First-principles data

Formula	Symmetry	Method	Result
Zn$_{3}$Mn$_{2}$Ti$_{4}$C$_{3}$	C2/c	DFT-r2SCAN	per-atom electron population of the occupied C(2p) states 3.4; DOS-weighted average of E − E$_{F}$ over occupied C 2p states -3.80 eV
Zn$_{5}$CuPd$_{6}$	Cmmm	DFT-r2SCAN	per-atom electron population of the occupied Pd(4d) states 9.6; DOS-weighted average of E − E$_{F}$ over occupied Pd 4d states -3.23 eV; per-atom electron population of the occupied Cu(3d) states 9.8; DOS-weighted average of E − E$_{F}$ over occupied Cu 3d states -2.40 eV; per-atom electron population of the occupied Zn(3d) states 10; DOS-weighted average of E − E$_{F}$ over occupied Zn 3d states -7.42 eV
C$_{2}$H$_{9}$N$_{2}$O$_{5}$PTi	P2$_{1}$/c	r2SCAN+U+rVV10	per-atom electron population of the occupied N(2p) states 4.0; VBM-referenced center of mass of the occupied N 2p partial DOS -5.73 eV; per-atom electron population of the occupied H(1s) states 0.6; VBM-referenced center of mass of the occupied H 1s partial DOS -5.67 eV; per-atom electron population of the occupied Ti(3d) states 1.9; VBM-referenced center of mass of the occupied Ti 3d partial DOS -2.58 eV
ZnPt$_{2}$Pd	Cmmm	DFT-r2SCAN	per-atom electron population of the occupied Pd(4d) states 9.2; DOS-weighted average of E − E$_{F}$ over occupied Pd 4d states -3.06 eV; per-atom electron population of the occupied Pt(5d) states 9.1; DOS-weighted average of E − E$_{F}$ over occupied Pt 5d states -3.17 eV; per-atom electron population of the occupied Zn(3d) states 10; DOS-weighted average of E − E$_{F}$ over occupied Zn 3d states -7.22 eV
V$_{5}$Ti$_{2}$Li$_{5}$O$_{12}$	P1	r2SCAN+U	per-atom electron population of the occupied Ti(3d) states 2.0; VBM-referenced center of mass of the occupied Ti 3d partial DOS -5.45 eV; per-atom electron population of the occupied V(3d) states 3.4; VBM-referenced center of mass of the occupied V 3d partial DOS -1.97 eV; per-atom electron population of the occupied O(2p) states 5.1; VBM-referenced center of mass of the occupied O 2p partial DOS -5.23 eV
Rb2CeCuF8	P-1	r2SCAN+U	per-atom electron population of the occupied Cu(3d) states 9.1; VBM-referenced center of mass of the occupied Cu 3d partial DOS -2.38 eV; per-atom electron population of the occupied F(2p) states 5.6; VBM-referenced center of mass of the occupied F 2p partial DOS -2.22 eV
C$_{4}$H$_{12}$Br$_{4}$PtS$_{2}$	P2$_{1}$/c	r2SCAN+rVV10	per-atom electron population of the occupied Br(4p) states 5.4; VBM-referenced center of mass of the occupied Br 4p partial DOS -1.16 eV
Mg2Ni2Sn	Immm	DFT-r2SCAN	per-atom electron population of the occupied Ni(3d) states 9.0; DOS-weighted average of E − E$_{F}$ over occupied Ni 3d states -1.74 eV; per-atom electron population of the occupied Sn(5s) states 1.6; DOS-weighted average of E − E$_{F}$ over occupied Sn 5s states -8.16 eV; per-atom electron population of the occupied Sn(5p) states 3.6; DOS-weighted average of E − E$_{F}$ over occupied Sn 5p states -3.65 eV